Q: What does HSE12 give for MnCoZn4 (Immm) (on the lattice of MnRuZn4)?
A: The theoretical band gap is 0.0 eV.